Calculated properties

Formula & Symmetry & Functional & Remark & Energy of mixing ΔE$_{mix}$ (reference states: WMo$_3$ and CoMo$_3$, both in space group Immm) [meV/atom] \\
\hline
CoWMo$_6$ & No. 12 & DFT (r2SCAN) & not the ground state; doubtful: the cell and its end members may not have kept one structure & 7.205 \\